Q: What does r²SCAN give for Sn₃Rh₇ (space group C2/m, no. 12)?
A: The interband contribution to ε_2 at 0.5 eV is 67, the interband contribution to ε_2 at 0.75 eV is 66, the interband contribution to ε_2 at 1 eV is 56, the interband contribution to ε_2 at 1.25 eV is 47, the interband contribution to ε_2 at 1.5 eV is 42 and the interband contribution to ε_2 at 2 eV is 30.